Calculated properties

## spinel CuV2S4
DFT (r2SCAN) results
net magnetic moment μ: 0.43 Bohr magnetons per atom

## BaNi(SO4)2 (C2/m)
r²SCAN+U results
net magnetic moment μ: 0.00 Bohr magnetons per atom

## CaRuO3 (Cmcm)
DFT (r2SCAN) results
net magnetic moment μ: 0.00 Bohr magnetons per atom

## brownmillerite Ca2MnAlO5
DFT (r2SCAN) results
net magnetic moment μ: 0.44 Bohr magnetons per atom

## strontium zinc osmium oxide (SrZnOsO5) (P-1)
DFT (r2SCAN) results
net magnetic moment μ: 0.04 Bohr magnetons per atom

## Ba2Mn2OSe2F2 (I4/mmm)
DFT (r2SCAN) results
net magnetic moment μ: 0.00 Bohr magnetons per atom

## double perovskite Ba2LuRuO6
DFT (r2SCAN) results
net magnetic moment μ: 0.00 Bohr magnetons per atom

## VPd2 (Immm)
DFT (r2SCAN) results
net magnetic moment μ: 0.00 Bohr magnetons per atom

## NaNpO2(CO3) (Pmn2_1)
DFT (r2SCAN) results
net magnetic moment μ: 0.25 Bohr magnetons per atom

## cubic spinel CdCr2O4
r²SCAN+U results
net magnetic moment μ: 0.86 Bohr magnetons per atom

## perovskite LuCrO3
r²SCAN+U results
net magnetic moment μ: 0.00 Bohr magnetons per atom

## Na3Co2SbO6 (C2/m)
r²SCAN+U results
net magnetic moment μ: 0.50 Bohr magnetons per atom

## Ruddlesden-Popper K3Ni2F7
r²SCAN+U results
net magnetic moment μ: 0.00 Bohr magnetons per atom

## betaII-Li2MnSiO4
r²SCAN+U results
net magnetic moment μ: 0.00 Bohr magnetons per atom

## Yb(NH2)2 (I4_1/amd)
DFT (r2SCAN) results
net magnetic moment μ: 0.02 Bohr magnetons per atom

## iron oxide (Fe9O10) (P-1)
r²SCAN+U results
net magnetic moment μ: 0.32 Bohr magnetons per atom

## copper zinc chromium sulfide (CuZnCr4S8) (F-43m)
DFT (r2SCAN) results
net magnetic moment μ: 0.79 Bohr magnetons per atom

## gamma-Co2SiO4
r²SCAN+U results
net magnetic moment μ: 0.86 Bohr magnetons per atom

## silver fluoride (Ag3F4) (P6_3/m)
DFT (r2SCAN) results
net magnetic moment μ: 0.14 Bohr magnetons per atom

## CdI2-type CoBr2
r²SCAN+U+rVV10 results
net magnetic moment μ: 0.00 Bohr magnetons per atom

## YMnTeO6 (C2/c)
r²SCAN+U results
net magnetic moment μ: 0.00 Bohr magnetons per atom

## lithium manganese bromide (Li2MnBr4) (Cmmm)
r²SCAN+U results
net magnetic moment μ: 0.00 Bohr magnetons per atom

## Y2CoPdO6 (P21/c)
r²SCAN+U results
net magnetic moment μ: 0.00 Bohr magnetons per atom

## Ni2GaSbO6 (R3)
r²SCAN+U results
net magnetic moment μ: 0.00 Bohr magnetons per atom